Computed values

Q: What does rev-vdW-DF2//r²SCAN+rVV10 give for the etch step *RuO2F + *F → RuO2F2(g) (the Ru is an adatom, and takes F from the terrace) on Ru(0001) + 4.0 F nm⁻² (terrace) (1.01 nm² supercell) (remark: not checked against measurements; a higher saddle may lie on the way; a structure isn't fully relaxed; the path was followed in a higher electronic state)?
A: The activation barrier is 0.77 eV.

Q: What does HSE06-D3(BJ)//r²SCAN+rVV10 with a CCSD(T) cluster correction give for the etch step (*CH2)(*O)2SiF + HF(g) + HF(g) → (*CH2)(*O)SiF2 + *OH + HF(g) (HF breaking the Si-O back bond, with a second HF as the proton's relay; CH2 in place of one of the site's O neighbours) on hydroxylated α-cristobalite SiO₂(101) (4.9 OH/nm², single silanols) (cell area 1.63 nm²) (remark: r2SCAN+rVV10 missed its lab check on barriers; a higher saddle may lie on the way)?
A: The activation energy Ea with respect to the adsorbed reactant state is 2.00 eV, the ΔE‡ measured from the separated reactants is 0.76 eV and the reverse barrier from the adsorbed products is 1.02 eV.

Task: estimate the r²SCAN+rVV10 result for the reaction SiH3CH3(g) + H* → SiH2CH3* + H2(g) (exchange with a surface group; the molecule's Si atom gives one of its own H atoms to the leaving group, and takes the surface's) at a surface Si atom on H-covered Si(110) (1.25 nm² cell) (remark: not checked against measurements; a lower path may exist).
Answer: reaction barrier with respect to the adsorbed initial state 2.54 eV, E(TS) − E(separated reactants) 2.34 eV, reverse barrier from the adsorbed products 2.42 eV and overall energy barrier including desorption (largest rise from any state to a subsequent one) 2.54 eV

Q: What does r²SCAN+rVV10 give for the reaction Si2H6(g) → SiH3* + SiH3* (dissociative adsorption) at the two atoms of one dimer (bare Ge and bare Ge) on pseudomorphic Si₀.₅Ge₀.₅(001)-2×1 on the Si lattice (−2.0% strain), with co-adsorbed H on sites surrounding the reaction site (2.36 nm² supercell) (remark: this method missed its lab check on barriers; one random arrangement of the alloy)?
A: The energy barrier measured from the adsorbed state is 0.43 eV, the apparent barrier referenced to separated reactants is -0.02 eV, the reverse barrier is 2.13 eV and the overall barrier height, largest energy difference between any state and a later, higher one is 0.43 eV.